DFT results

Zr2Ti3N5 (C2/m), (001) surface, 4.9 Å film by DFT (PBE) -> DOS within ~0.2 eV of EF 0.411 states/eV per atom
Co, (10-10) film, about 11 Å thick, with Rh for the outermost Co by DFT (PBE) -> DOS within ~0.2 eV of EF 1.030 states/eV per atom, spin polarization near the Fermi level -46.56 %, largest local spin magnetic moment μ_spin 1.762 μ_B
TiVSi2 (Immm) by DFT (PBEsol) -> DOS within ~0.2 eV of EF 0.636 states/eV per atom, mean Fermi speed 4.111 10⁵ m/s
MnSe₂ (manganese diselenide) (Pa3̄, #205), (001) slab, 11.6 Å film by DFT-LDA (remark: not the ground state) -> DOS within ~0.2 eV of EF 0.806 states/eV per atom, spin polarization near the Fermi level -78.26 %, largest local spin magnetic moment μ_spin 3.218 μ_B
L12 Cu₃Au (Pm3̄m, #221), (111) slab, 8.6 Å film by DFT (PBEsol) (remark: doubtful: the k-mesh, or the interpolation on it, may be too coarse) -> DOS within ~0.2 eV of EF 0.200 states/eV per atom
MoReS₂Se₂ (Cm, #8), 2D form, 1 layer by PBE+D3(BJ) -> DOS within ~0.2 eV of EF 0.482 states/eV per atom
ordered PtGe₀.₅Si₀.₅ (Pmn2₁, #31), (100) slab, 3.7 Å film by DFT (PBEsol) -> DOS within ~0.2 eV of EF 0.523 states/eV per atom
rhombohedral elemental bismuth, (112̄0) slab, 9.2 Å film by DFT-LDA (remark: doubtful) -> DOS within ~0.2 eV of EF 0.236 states/eV per atom